We ran DFT-r2SCAN on an O atom (bonded to 1 In, 2 Ga and 1 Zn; to 1 In and 3 Ga without the defect; 2.70 Å from the defect) at interstitial H (charge -1; as a hydroxyl; nearest metals In at 2.6 Å, Ga at 2.8 Å, In at 2.9 Å, Ga at 3.0 Å and In at 3.1 Å) in amorphous In-Ga-Zn oxide (In:Ga:Zn = 2:3:1) (remark: not checked against measurements; a learned potential made the glass; metals trap two of the electrons, and in HSE06 such forms are almost never as stable as charge +1; includes a lasting rearrangement of the glass; without the cell's charged background, about 0.2 eV higher per unit of positive charge; with the core hole its sign may differ) and found that its initial-state chemical shift of the O 1s binding energy from its mean in the defect-free film is 0.33 eV and its initial-state ΔBE(O 1s) vs. the same atom without the defect is -0.47 eV.
We ran DFT-r2SCAN on an O atom (bonded to 1 In, 1 Ga and 1 Zn at 1.89 to 2.01 Å) in non-crystalline In–Ga–Zn oxide with [In]:[Ga]:[Zn] = 3:1:1 (pristine, quenched model 5) (remark: such values missed their lab check; a learned potential made the glass) and found that its C_Q (e²qQ/h) of ¹⁷O is -5.19 MHz and its quadrupolar asymmetry parameter η$_Q$ is 0.82.